DFT results

DFT (r2SCAN) run on rhombohedral Li3ScO3(0001) surface (space group R-3, no. 148) finished: surface energy = 0.66 J/m2
DFT (r2SCAN) run on orthorhombic CeU3O8(100) surface (space group Cmmm, no. 65) finished: surface energy = 1.06 J/m2
r2SCAN+rVV10 run on tetragonal Rb2CuBr5(112) surface (space group I4mm, no. 107) (remark: may be polar) finished: surface energy = 0.19 J/m2
r2SCAN+rVV10 run on rhombohedral Bi10Se3(0001) surface (space group R-3m, no. 166) finished: surface energy = 0.26 J/m2
DFT (r2SCAN) run on monoclinic Cu2Ga2Te3S(20-1) surface (space group C2, no. 5) finished: surface energy = 0.42 J/m2
DFT (r2SCAN) run on tetragonal LiNi4O5(310) surface (space group I4/m, no. 87) finished: surface energy = 1.04 J/m2
DFT (r2SCAN) run on monoclinic BeAl2SiN4(010) surface (space group Pc, no. 7) finished: surface energy = 1.87 J/m2
DFT (r2SCAN) run on GaCrO3 (space group C2/m), (40-1) surface finished: surface energy = 1.19 J/m2